a-InGaZnO4 model prepared by cooling at 3 K/ps, O atom (bonded to 2 In, 1 Ga and 1 Zn; to 2 In and 1 Ga without the defect; 3.35 Å from the defect) at interstitial H (charge +1; as a hydroxyl; nearest metals Zn at 2.4 Å, Zn at 2.5 Å, In at 2.7 Å, Ga at 2.7 Å and Zn at 2.8 Å) | DFT-r2SCAN (remark: not checked against measurements; a learned potential made the glass; includes a lasting rearrangement of the glass; without the cell's charged background, about 0.2 eV higher per unit of positive charge; with the core hole its sign may differ) | initial-state O 1s core-level shift (CLS) from the mean O binding energy in the defect-free film 0.15 eV | O 1s binding energy shift in the initial-state approximation, relative to the same atom without the defect 0.29 eV